| Crystal | Symmetry | Case | Theory | Remark | Result |
|---|---|---|---|---|---|
| O-atom loss on electron ionization of gaseous WO2F2 (products: WOF2⁺ + O + 2 e⁻) | - | - | B2GP-PLYP-D3(BJ)//ωB97X-D3(BJ) | not checked against measurements | thermochemical threshold at 0 K 16.40 eV |
| atomic H adsorbed on Ir(111) precovered with 9.7 O per nm² | - | 1.03 nm² cell | r2SCAN+rVV10//rev-vdW-DF2 | the same calculation in rev-vdW-DF2 missed its lab check on clean surfaces; the layer rearranges into a higher form than its reference, and a lower one may exist; the search may have missed a lower arrangement of the layer | formation energy w.r.t. H2 gas -0.18 eV; change in E_ads with respect to the pristine surface (positive = less strongly bound) 0.44 eV |
| initial complex formed between HfCl4 and N2H4 in the gas phase before protolytic cleavage to Hf(NH2NH)Cl3 and HCl | - | singlet | ωB97X-D3(BJ) | - | entropy relative to the separated reactants at 298 K and 1 bar -162.8 J/(mol K); net Hirshfeld charge on the first reactant moiety -0.42 e |
| gaseous CF3CICF3 | - | - | ωB97M-V//ωB97X-D3(BJ) | not checked against measurements | adiabatic ionisation energy 9.28 eV |
| amorphous In-Ga-Zn-O (In:Ga:Zn = 2:1:3) | - | O atom (bonded to 2 In and 2 Zn; to 3 In and 2 Zn without the defect; 3.16 Å from the defect) at an O vacancy holding one H (charge -1; as H on metal; the missing O was bonded to 1 In and 2 Zn; nearest metals Zn at 1.9 Å, Zn at 2.2 Å, In at 2.4 Å, In at 2.8 Å and Zn at 3.1 Å) | LAK on r2SCAN geometries | such values missed their lab check; a learned potential made the glass; it may ionize in a larger cell; metals trap two of the electrons, and in HSE06 such forms are almost never as stable as charge +1; the sign means little, as η is near 1 | oxygen-17 quadrupolar coupling C_Q 1.65 MHz |
| lone rhodium adatom on suspended monolayer 1H-WS2 with one oxygen dopant replacing an S atom of the upper face | - | - | r2SCAN+rVV10 | not checked against measurements | penetration barrier from above, relative to the landing site 4.48 eV; through-layer migration barrier for an atom landing on the lower face, relative to its landing site 4.81 eV |
| intermediate species in the vapor-phase ligand exchange of MoO2Br2 with AlCl3 producing MoO2BrCl and AlBrCl2 | - | singlet, with both the old and the new bonds | PW6B95-D3(BJ)//ωB97X-D3(BJ) | not checked against measurements | relative enthalpy ΔH at 298 K (isolated reactants taken as zero) -47.7 kJ/mol |
| bond scission of adsorbed CH3C(CH2)CHC(CH3)CH2O that gives CH3C(CH)CHC(CH3)CH2O* and H* on ruthenium (10-11) | - | - | harmonic transition-state theory on r2SCAN+rVV10//rev-vdW-DF2 | the same calculation in rev-vdW-DF2 missed its lab check on barriers | log₁₀ of the forward rate constant k_f (s⁻¹) at 200 °C 8.7; log₁₀ of the forward rate constant k_f (s⁻¹) at 300 °C 9.4; log₁₀ of the forward rate constant k_f (s⁻¹) at 400 °C 9.9; log10 k_b (s⁻¹ per site, unit coverages) at 300 °C 3.3 |
| the gas-phase reaction [La(SH)3]2 → 2 La(SH)3 | - | - | PBE0-D3(BJ) | not checked against measurements | ΔH_diss at 298 K 266.5 kJ/mol; entropy of reaction, ΔS_rxn (T = 298 K, P = 1 bar) 199 J/(mol K) |
| bixbyite indium oxide | - | Mg on the In site, charge 0, spin 1/2, on the In site with 6 O at a mean 2.19 Å, about C2 symmetry, nucleus: O with 1 Mg at 2.09 Å and 3 In at 2.22 to 2.49 Å, with the most spin, mean of 2 alike | r2SCAN on HSE06 geometries | a lower, rearranged state exists | electric quadrupole interaction constant eQV_zz/h of O-17 -6.80 MHz; Voronoi spin population of the atom 0.443 electrons |
| (100)-cut slab of alpha-PbO2-type TiO2 (Pbcn) with 4 cationic layers and vacuum on both sides | - | indexed on a 4.5 × 5.5 × 4.9 Å cell, bare | r2SCAN on r2SCAN+rVV10 geometries | not checked against measurements | E_surf (mean of both faces) 1.5 J m⁻²; magnitude of the vacuum-level step across the film 0.00 eV |
| BPSG (Si28B6P4O75 model, Si:B:P = 14:3:2) | - | one HCl molecule, at one cell's lowest site, centred 2.9 Å from the nearest atom of the undisturbed glass, closest contact H to O 1.61 Å | rev-vdW-DF2 on r2SCAN+rVV10 geometries | not checked against measurements; the glass is a bond-switching model; for the intact gas, which may also react with the glass | energy of solution from the gas phase (negative if energetically favourable) -0.48 eV |
| 180° polarization domain wall on the (010) plane of orthorhombic HfO2 (space group No. 29, Pca2_1) | - | with the tetragonal pattern kept and the polar layers in register, strained across the polar axis by 0% along a and +3% along b | r2SCAN+rVV10 | not checked against measurements | calculated E_g (of a single domain, on the supercell's k-mesh) 4.9 eV; calculated E_g (with the walls, on the supercell's k-mesh) 4.7 eV; valence-band offset relative to a single domain 0.20 eV; ΔE_CBM (vs. single domain) 0.01 eV |
| gaseous Ru(C6H6) | - | name: (benzene)ruthenium | binary-encounter-Bethe (BEB) theory on Hartree-Fock orbitals with an ωB97M-V threshold | not checked against measurements; Hartree-Fock's electronic state may differ from DFT's | σ_max (total electron-impact ionization) 20.5 Å²; electron energy at the ionization cross section maximum 71 eV |
| AlSb | F-43m | interstitial Ru | DD-RSH-CAM | a lower state may be missing; a charge may not be stable; this method missed its lab check | lowest stable charge state q -2 e |
| Sn-doped Ge (Fd-3m, 3.12 at.% substitutional Sn, 1.4×10²¹ cm⁻³) | - | periodic array of neutral dopants, at the undoped r2SCAN lattice, no spin-orbit coupling, conduction band edge taken at L | HSE06 on r2SCAN geometries | not checked against measurements | shift of the lowest split CBM level upon doping -0.009 eV; Bloch spectral weight of the lowest-lying level of the split CB edge 74 %; ΔE_C on doping, 2nd-lowest sublevel of the split edge 0.189 eV; unfolding weight of the second CBM sublevel in order of increasing energy 23 % |